* Hg4Se3Te [R3m], +2.4% biaxial strain in the (11-20) plane, other dimensions held: DFT-PBEsol (remark: without LO-TO splitting) highest zone-center phonon 158 cm-1
* HfSn₂GeO₈ [#47]: PET-MAD-S 1.6 (machine-learned potential) (remark: without LO-TO splitting) highest zone-center phonon 843 cm-1